MACE-MPA-0 (machine-learned potential) run on ordered InP₀.₂As₀.₈ (space group Cm, monoclinic) finished: enthalpy of formation = -0.24 eV atom⁻¹
PW91 run on Ge5SiN8 (space group R-3m) (remark: doubtful: it includes the strain energy of another functional's geometry) finished: enthalpy of formation = -0.09 eV atom⁻¹
SevenNet-l3i5+D3(BJ) (machine-learned potential) run on Sn₃Cd₃SSe₅ (space group P3m1, trigonal) finished: enthalpy of formation = -0.39 eV atom⁻¹
DFT (PBEsol) run on Ge₂Bi₂SeTe₄ (space group Cm, monoclinic) finished: enthalpy of formation = -0.13 eV atom⁻¹
PBE+U run on PtCoHo₂O₆ (space group P2₁/c, monoclinic) finished: enthalpy of formation = -2.61 eV atom⁻¹
PET-MAD-S 1.6 (machine-learned potential) run on InGa6AlN8 (space group P-42m) finished: enthalpy of formation = -0.70 eV atom⁻¹
DFT (PBE) run on MoTiN (space group I-4m2, tetragonal) finished: enthalpy of formation = -0.82 eV atom⁻¹
DFT (PBEsol) run on LaGe2 (space group P-3m1) finished: enthalpy of formation = -0.70 eV atom⁻¹
DFT-LDA run on Ti₂Ta₄N₃ (space group C2/m, monoclinic) (remark: doubtful: it includes the strain energy of another functional's geometry) finished: enthalpy of formation = -1.38 eV atom⁻¹
r2SCAN meta-GGA run on NbTiGe₂Si₂ (space group F222, orthorhombic) finished: enthalpy of formation = -0.42 eV atom⁻¹
PET-OMat-S (machine-learned potential) run on LiSbS₂ (space group Pmmm, orthorhombic) finished: enthalpy of formation = -0.45 eV atom⁻¹
SevenNet-l3i5 (machine-learned potential) run on Pd₃IrSi₄ (space group Pm, monoclinic) finished: enthalpy of formation = -0.58 eV atom⁻¹